formula  system  method  Hirshfeld charge on the Ru atom [e]  Hirshfeld charge on each Cl atom [e]  Hirshfeld charge on the Br atom [e]  Hirshfeld spin population on the Ru atom  Hirshfeld spin population on each Cl atom  Hirshfeld spin population on the Br atom
gaseous RuCl3Br⁻  quartet, anion of: bromotrichlororuthenium  ωB97X-D3(BJ)  0.36  -0.34  -0.34  2.45  0.14  0.12